DFT results

CoNiSi2 in P21, no. 4 | AM05 (remark: doubtful: it includes the strain energy of another functional's geometry) | enthalpy of formation -0.68 eV atom⁻¹
LaSi2TaO8 in I-4m2, no. 119 | MACE-MPA-0 (machine-learned potential) | enthalpy of formation -3.02 eV atom⁻¹
TiNi5BSi2 in Amm2, no. 38 | MACE-MPA-0 (machine-learned potential) | enthalpy of formation -0.46 eV atom⁻¹
Sr3CrN3 in P63/m, no. 176 | PBEsol | enthalpy of formation -0.96 eV atom⁻¹
ordered W0.25Mo0.75 in Cmmm, no. 65 | r2SCAN (remark: doubtful: it includes the strain energy of another functional's geometry) | enthalpy of formation 0.01 eV atom⁻¹
SnZnSe2 in R3m, sheet, 1 layer | LDA (remark: doubtful: it includes the strain energy of another functional's geometry) | enthalpy of formation -0.32 eV atom⁻¹
Sc2PBr2Cl in Pmmm, no. 47 | r2SCAN (remark: doubtful: it includes the strain energy of another functional's geometry) | enthalpy of formation -1.65 eV atom⁻¹
FeB-type YNi in Pnma | PBEsol | enthalpy of formation -0.42 eV atom⁻¹
GdGa3O6 in R3, no. 146 | LDA | enthalpy of formation -2.59 eV atom⁻¹
TiVWMoS8 in Pmm2, no. 25 | vdW-DF-cx (remark: doubtful: it includes the strain energy of another functional's geometry) | enthalpy of formation -1.08 eV atom⁻¹
1T-SnSe2 in P-3m1 | PET-OMAD-S (machine-learned potential) (remark: doubtful: it includes the strain energy of another functional's geometry) | enthalpy of formation -0.34 eV atom⁻¹; vs measured: formation enthalpy = -125 kJ/mol (298 K)
β-SbO2 in C2/c | MACE-MPA-0 (machine-learned potential) | enthalpy of formation -1.55 eV atom⁻¹; vs measured: Sb2O4 (cervantite, Pna21): formation enthalpy = -907.5 kJ/mol (298.15 K)
TiTaSi2 in Immm | PBEsol | enthalpy of formation -0.48 eV atom⁻¹
B2NP in R3m, no. 160 | LDA (remark: doubtful: it includes the strain energy of another functional's geometry) | enthalpy of formation -0.45 eV atom⁻¹
Mo2SSe3 in Cm, sheet, 1 layer | PBE+D3(BJ) | enthalpy of formation -0.66 eV atom⁻¹
EuZn2P2 in P-3m1 | MACE-MPA-0 (machine-learned potential) | enthalpy of formation -0.75 eV atom⁻¹
HfZrTi2O8 in Cm | MACE-MPA-0+D3(BJ) (machine-learned potential) | enthalpy of formation -3.41 eV atom⁻¹
Y3SeS2 in Immm | r2SCAN (remark: doubtful: it includes the strain energy of another functional's geometry) | enthalpy of formation -2.18 eV atom⁻¹
WReS3Te in P21/m, no. 11 | rVV10 | enthalpy of formation -0.44 eV atom⁻¹
SrMgSnZrO6 in I-4 | PBEsol | enthalpy of formation -2.63 eV atom⁻¹
Si6SnC5 in P31m | r2SCAN | enthalpy of formation 0.29 eV atom⁻¹
Ga2Al2SbP3 in P3m1 | PBEsol | enthalpy of formation -0.31 eV atom⁻¹
orthorhombic lithium magnesium nitride | PBEsol | enthalpy of formation -0.73 eV atom⁻¹
MgCd4STe4 in Cm, no. 8 | LDA (remark: doubtful: it includes the strain energy of another functional's geometry) | enthalpy of formation -0.46 eV atom⁻¹